Calculated properties

RPBE-D3//r²SCAN+rVV10 gives BuOH adsorbed on amorphous HfO2 with 6.7 OH per nm² (molecular adsorbate, areal density 0.84 nm⁻²) (remark: not checked against measurements; one small patch, and a learned potential made the glass) an electronic adsorption energy ΔE_ads, exothermic negative of -1.16 eV.

RPA@PBEsol//r²SCAN+rVV10 predicts that SiMe3(OMe) adsorbed on amorphous SiO2 with 4.1 Si-CH3 per nm² (molecular adsorbate, areal density 0.69 nm⁻²) (remark: not checked against measurements; one small patch, and a learned potential made the glass) has an electronic adsorption energy ΔE_ads, exothermic negative of -0.36 eV.